Calculated properties

With r2SCAN+U, we obtain for monoclinic barium vanadium oxide (BaVO3) (Cm) a mean Bader basin volume (Ba) of 21.9 Å³, a mean Bader basin volume (V) of 6.8 Å³ and a mean Bader basin volume (O) of 12.7 Å³.
Calculations on Mg6Pt (Cmcm) with r2SCAN yield an interband ε2 (0.5 eV) of 101, an interband ε2 (0.75 eV) of 84, an interband ε2 (1 eV) of 48, an interband ε2 (1.25 eV) of 32, an interband ε2 (1.5 eV) of 28 and an interband ε2 (2 eV) of 14.
With r2SCAN, we obtain for cubic radium niobium oxide (RaNbO3) (Pm-3m) a mean Bader basin volume (Ra) of 23.5 Å³, a mean Bader basin volume (Nb) of 10.2 Å³ and a mean Bader basin volume (O) of 12.5 Å³.
Calculations on monoclinic cesium calcium vanadium oxide (Cs2CaV2O7) (P2_1/c) with r2SCAN yield a volume of 18.4 Å³ per atom.
Calculations on Nb6CrRu (I4/mmm) with r2SCAN yield a volume of 16.6 Å³ per atom.
Calculations on monoclinic AlLiAs2O7 (C2) with r2SCAN shifted to the HSE06 gap yield a refractive index at long wavelengths of 1.73, an electronic permittivity of 3.01, a refractive index at 589 nm of 1.75, a birefringence at long wavelengths of 0.041, a birefringence at 589 nm of 0.042 and a Abbe number of 58.
With r2SCAN, we obtain for tetragonal Hf-Ni-Ru compound Hf3Ni2Ru (P4/mmm) a colour CIELAB (L*) of 73, a colour CIELAB (a*) of 0.00, a colour CIELAB (b*) of 5 and a colour CIELAB (C*) of 5.
Calculations on hexagonal yttrium hafnium boride (YHfB4) (P6/mmm) with r2SCAN yield a states at the Fermi level of 0.21 per eV per atom.